Simulation summary

Task: estimate the vdW-DF3-opt2 result for Bi2CaZn2 in P-3m1 (remark: doubtful: it includes the strain energy of another functional's geometry).
Answer: ΔE_f -0.30 eV/atom

Q: What does DFT-PBEsol give for PdSc2Zn6 in C2/m?
A: The ΔE_f is -0.37 eV/atom.

Task: estimate the r²SCAN+SOC result for Sc6GeS5 in C2/m (remark: doubtful: it includes the strain energy of another functional's geometry).
Answer: ΔE_f -1.97 eV/atom

Q: What does DFT-PBEsol give for PbSe2 in I4/mcm?
A: The ΔE_f is -0.32 eV/atom.

Q: What does OFR2 give for BaIn2Te4 in P4/nbm (remark: doubtful: it includes the strain energy of another functional's geometry)?
A: The ΔE_f is -0.87 eV/atom.

Q: What does DFT (r2SCAN) give for BaCuO4 in P-1?
A: The ΔE_f is -1.30 eV/atom.

Q: What does MACE-MPA-0 (machine-learned potential) give for Hf2Rh4ScZn in R-3m?
A: The ΔE_f is -0.91 eV/atom.

Q: What does DFT-PBEsol give for BaPb4Te5 in Immm?
A: The ΔE_f is -0.64 eV/atom.

Q: What does DFT (r2SCAN) give for CaMgS2 in Cmcm?
A: The ΔE_f is -1.99 eV/atom.

Q: What does DFT (r2SCAN) give for Mn3O6Re in P21/c (remark: not the ground state; doubtful)?
A: The ΔE_f is -1.83 eV/atom.

Task: estimate the PET-MAD-S 1.6 (machine-learned potential) result for TiCu4Al in Cmmm.
Answer: ΔE_f -0.20 eV/atom

Task: estimate the BLYP result for GeRuSi in P4/nmm.
Answer: ΔE_f -0.06 eV/atom

Q: What does rev-vdW-DF2 give for RhV in Cmmm (remark: doubtful: it includes the strain energy of another functional's geometry)?
A: The ΔE_f is -0.38 eV/atom.

Q: What does MACE-MPA-0 (machine-learned potential) give for β-Cr2N?
A: The ΔE_f is -0.42 eV/atom.
Experimentally, Cr2N (P-31m) has a formation enthalpy of -131.8 kJ/mol (298.15 K).

Q: What does hybrid DFT (HSE06) give for Ag5Cu in P4/mmm (remark: doubtful: it includes the strain energy of another functional's geometry)?
A: The ΔE_f is 0.03 eV/atom.

Task: estimate the DFT-PBEsol result for Sr4Zn2SbP3 in Cm.
Answer: ΔE_f -0.90 eV/atom

Q: What does r²SCAN+D3(BJ) give for AgCuInSc in F-43m?
A: The ΔE_f is -0.34 eV/atom.

Task: estimate the TM result for PtS9SeSn4 in Cm (remark: doubtful: it includes the strain energy of another functional's geometry).
Answer: ΔE_f -0.54 eV/atom

Task: estimate the DFT (r2SCAN) result for GePb3Se2Sn4Te6 in Pm (remark: doubtful: it includes the strain energy of another functional's geometry).
Answer: ΔE_f -0.33 eV/atom

Q: What does DFT-PBEsol give for KCuTe in P63/mmc?
A: The ΔE_f is -0.55 eV/atom.

Q: What does DFT-PBEsol give for In3S6Sb in P21/m?
A: The ΔE_f is -0.51 eV/atom.

Task: estimate the hybrid DFT (HSE06) result for Al4NiSi2Y2 in I4/mmm (remark: doubtful: it includes the strain energy of another functional's geometry).
Answer: ΔE_f -0.68 eV/atom

Task: estimate the DFT-PBEsol result for Cl6CrCsV in P312.
Answer: ΔE_f -1.42 eV/atom

Q: What does r²SCAN+D3(BJ) give for AsCsNa4PRb in C2 (remark: doubtful: it includes the strain energy of another functional's geometry)?
A: The ΔE_f is -0.47 eV/atom.